| formula | space group | system | method | result |
|---|---|---|---|---|
| In₃Ga₃Se₂Te₄ | Cm, monoclinic | - | PET-OMat-S+D3(BJ) (machine-learned potential) | energy of formation -0.34 eV per atom |
| ordered Sn₀.₂₅Ge₀.₇₅ | R3m, rhombohedral | (112̄0) face, 4.2 Å layer with hydrogen surface passivation | PBEsol | ionization potential 4.90 eV |
| InS | R3m, rhombohedral | Bi-for-S substitution (site 2 of 2), sublattice concentration 1/14 | PBE+D3(BJ) | lattice constant a 3.942 Å; lattice constant c 24.10 Å; mean distance from the doped site to its 3 nearest neighbours 2.838 Å; change in volume per atom 3.246 % |
| Fe₃MnPtNi | P4mm, tetragonal | (110) face, 3.6 Å thick layer | r2SCAN | net moment 2.43 μB per atom |